DFT-r2SCAN gives Na2Mg(PO4)F (space group Pbcn) an electron effective mass for density of states calculations of 0.52 m_e, an effective density of states for electrons at room temperature of 9.4e+18 cm^-3, an energy separation to the next conduction band of 0.68 eV, an effective hole mass of 21 m_e, a valence band DOS mass of 15 m_e and a valence-band effective DOS at room temperature of 1.4e+21 cm^-3.
DFT-r2SCAN predicts that RbNa2MnH6 (space group P21/c) has a hole effective mass at 8° from [10−1] of 14 m_e, a hole effective mass along the b axis of 17 m_e and a hole effective mass at 27° from [101] of 25 m_e.
DFT-r2SCAN predicts that LaPdPtGa (space group P-6m2) (remark: metallic, and in good metals electrons carry most of the heat) has a B/G ratio of 3.01, a longitudinal acoustic velocity of 3.81 km s⁻¹, a shear-wave speed cs of 1.83 km s⁻¹, a mean acoustic wave velocity of 2.05 km s⁻¹, a Debye temperature of 223 K and a minimum lattice thermal conductivity κ_min of 0.55 W/(m·K).
DFT-r2SCAN predicts that ZrCr5P3 (space group P21/m) has a PDOS(EF) of zirconium 4d orbitals per eV per atom of Zr of 0.43, a PDOS(EF) of chromium 3d orbitals per eV per atom of Cr of 0.57 and a PDOS(EF) of phosphorus 3p orbitals per eV per atom of P of 0.080.